Crystal, Case, Functional, Remark, net atomic charge on the attacked Mg (Bader) [e], AIM charge on the departing oxygen atom [e], QTAIM charge of the molecule's attacking H atom [e], Bader charge on the transferred H atom [e]
MgSiO3 (amorphous), "reaction Mg-O + H2 → Mg-H + H-O of one molecule with one Mg-O bond, at one 2.02 Å bond picked for a low product, with the attacked Mg bonded to 5 O, and the leaving O to 1 Si and 2 Mg at angles of 91° and 137° to the bond, with the molecule beside it, before it reacts", r2SCAN+rVV10, a learned potential made the glass; other bonds change too, 1.72, -1.63, -0.01, -0.01